Computed values

With r2SCAN meta-GGA, we obtain for AlIr [R-3m, No. 166] a density of 12.94 g/cm3, an average nearest-neighbor distance of 2.601 Å, a lattice constant a of 2.834 Å, a unit-cell parameter c of 12.13 Å and a mean Ir-site bond distance (CN = 12) of 2.718 Å. In the lab, AlIr (Pm-3m) shows a density of 13.709 g/cm³ (X-ray).
Calculations on MnPdNi2 [Pmmm, No. 47] with DFT (PBEsol) yield a density of 9.729 g/cm3, an average nearest-neighbor distance of 2.504 Å, a lattice constant a of 2.605 Å, a b of 3.482 Å, a unit-cell parameter c of 5.247 Å and a mean Pd-site bond distance (CN = 12) of 2.591 Å.
With DFT (PBE), we obtain for cubic perovskite BaTiO3 (uniaxial [001] strain of -1%) a density of 5.955 g/cm3, an average nearest-neighbor distance of 2.173 Å, a d_min(O–first shell) of 1.993 Å, a longest O bond length in the first coordination shell of 2.019 Å and a mean strain normal to the load axis of 0.287 %. Experiment gives unstrained BaTiO3 (cubic, Pm-3m) a density of 6.02 g/cm³.
With r2SCAN meta-GGA, we obtain for HfTiMo2S8 [C2/m] a density of 4.795 g/cm3, an average nearest-neighbor distance of 2.435 Å, a lattice constant a of 11.95 Å, a b of 6.676 Å, a unit-cell parameter c of 7.150 Å and a lattice angle β of the conventional cell of 125.0 °.
Calculations on Ni3Cu [Pmmm, No. 47] with DFT (PBE) yield a density of 8.964 g/cm3, an average nearest-neighbor distance of 2.479 Å, a lattice constant a of 2.502 Å, a b of 3.530 Å, a unit-cell parameter c of 5.026 Å and a mean Ni-site bond distance (CN = 12) of 2.501 Å.
With DFT (PBEsol), we obtain for ErMn2AlAs [I4mm, No. 107] a density of 7.743 g/cm3, an average nearest-neighbor distance of 2.525 Å, a lattice constant a of 3.898 Å, a unit-cell parameter c of 10.70 Å and a mean Er-site bond distance (CN = 16) of 3.171 Å.
With DFT (PBE), we obtain for zinc-blende SiGe a density of 3.808 g/cm3, an average nearest-neighbor distance of 2.425 Å, a lattice constant a of 5.600 Å and a shortest Si nearest-neighbor distance of 2.425 Å.
Calculations on HfSi2 [Fddd] with DFT (PBEsol) yield a density of 8.247 g/cm3, an average nearest-neighbor distance of 2.620 Å, a lattice constant a of 5.009 Å, a b of 8.533 Å, a unit-cell parameter c of 8.844 Å and a mean Hf-site bond distance (CN = 10) of 2.787 Å. Measurements on HfSi2 (orthorhombic, Cmcm) find a density of 8.03 g/cm³ (theoretical (X-ray) density).
With r2SCAN meta-GGA, we obtain for CaZn2O3 [P3m1, No. 156] a density of 4.432 g/cm3, an average nearest-neighbor distance of 2.019 Å, a lattice constant a of 3.400 Å, a unit-cell parameter c of 16.38 Å and a mean Ca-site bond distance (CN = 4) of 2.187 Å.
With DFT (PBEsol), we obtain for Sc2TeSe [R-3m, No. 166] a density of 5.586 g/cm3, an average nearest-neighbor distance of 2.736 Å, a lattice constant a of 3.947 Å, a unit-cell parameter c of 19.59 Å and a mean Sc-site bond distance (CN = 6) of 2.811 Å.
Calculations on GeCr2SiSe6 [R3, No. 146] with rVV10 yield a density of 4.921 g/cm3, an average nearest-neighbor distance of 2.412 Å, a lattice constant a of 6.384 Å, a unit-cell parameter c of 19.46 Å and a mean Se-site bond distance (CN = 3) of 2.534 Å.
Calculations on rock-salt AlP [Fm-3m] with r2SCAN meta-GGA yield a density of 3.003 g/cm3, an average nearest-neighbor distance of 2.521 Å, a lattice constant a of 5.042 Å and a shortest Al nearest-neighbor distance of 2.521 Å. When AlP (cubic, F-43m) is measured, the density is 2.4 g/cm³ (300 K).
With DFT (PBE), we obtain for SrCaPt10 [P6/mmm] a density of 15.29 g/cm3, an average nearest-neighbor distance of 2.779 Å, a lattice constant a of 5.426 Å, a unit-cell parameter c of 8.849 Å and a mean Ca-site bond distance (CN = 18) of 3.376 Å.
With DFT (PBEsol), we obtain for TaVS5 [P21/m, No. 11] a density of 3.615 g/cm3, an average nearest-neighbor distance of 2.181 Å, a lattice constant a of 5.793 Å, a b of 4.393 Å, a unit-cell parameter c of 14.16 Å and a lattice angle β of the conventional cell of 90.26 °.
Calculations on KLaSn2O6 [Fm-3m, No. 225] with DFT (PBE) yield a density of 6.164 g/cm3, an average nearest-neighbor distance of 2.219 Å, a lattice constant a of 8.199 Å and a mean K-site bond distance (CN = 12) of 2.899 Å.
Calculations on Ga2AlP3 [P3m1, No. 156] with DFT (PBE) yield a density of 3.440 g/cm3, an average nearest-neighbor distance of 2.381 Å, a lattice constant a of 3.883 Å, a unit-cell parameter c of 19.17 Å and a mean P-site bond distance (CN = 4) of 2.384 Å.
Calculations on InGaAlP3 [P3m1] with DFT (PBE) yield a density of 3.722 g/cm3, an average nearest-neighbor distance of 2.414 Å, a lattice constant a of 3.986 Å, a unit-cell parameter c of 19.74 Å and a mean P-site bond distance (CN = 4) of 2.452 Å.
Calculations on Ta2Si [Fm-3m] with DFT (PBE) yield a density of 11.72 g/cm3, an average nearest-neighbor distance of 2.618 Å, a lattice constant a of 6.046 Å and a mean Ta-site bond distance (CN = 3) of 2.618 Å. Experimentally, Ta2Si (tetragonal, I4/mcm) has a density of 13.54 g/cm³ (X-ray density).
With rVV10, we obtain for MoSSe [P3m1] a density of 5.816 g/cm3, an average nearest-neighbor distance of 2.495 Å, a lattice constant a of 3.295 Å, a unit-cell parameter c of 6.286 Å and a mean Mo-site bond distance (CN = 6) of 2.521 Å.
Calculations on B2NP [P-6m2, No. 187] with rev-vdW-DF2 yield a density of 2.240 g/cm3, an average nearest-neighbor distance of 1.688 Å, a lattice constant a of 2.923 Å and a mean P-site bond distance (CN = 3) of 1.688 Å.
With DFT (PBE), we obtain for perovskite LaVO3 [Pnma, No. 62] (AFM, alternating (110) planes) a density of 6.517 g/cm3 and an average nearest-neighbor distance of 2.082 Å.
With DFT (PBEsol), we obtain for ZrSiO4 [P2] a density of 3.238 g/cm3, an average nearest-neighbor distance of 1.717 Å, a lattice constant a of 5.881 Å, a b of 5.593 Å, a unit-cell parameter c of 8.730 Å and a lattice angle β of the conventional cell of 100.9 °. As measured, ZrSiO4 (zircon, I41/amd) has a density of 4.6 g/cm³ (natural zircon sand grains).
With DFT-LDA, we obtain for SrCaZrTiO6 [P-421m, No. 113] a density of 5.029 g/cm3, an average nearest-neighbor distance of 2.068 Å, a lattice constant a of 5.480 Å and a unit-cell parameter c of 7.977 Å.
Calculations on TiWN2 [P-6m2, No. 187] with DFT (PBE) yield a density of 10.75 g/cm3, an average nearest-neighbor distance of 2.159 Å, a lattice constant a of 2.870 Å, a unit-cell parameter c of 5.623 Å and a mean Ti-site bond distance (CN = 6) of 2.201 Å.